Simulation summary

crystal, space group, method, surface energy per unit area [J m⁻²]
Al5GeP4 (100), I-4m2, PBEsol, 0.9